DFT results

Cr3Si-type Nb3Si, Ta(Nb) center, 1 in 24 by HSE (remark: doubtful: the cell isn't fully relaxed) => substitution energy 0.13 eV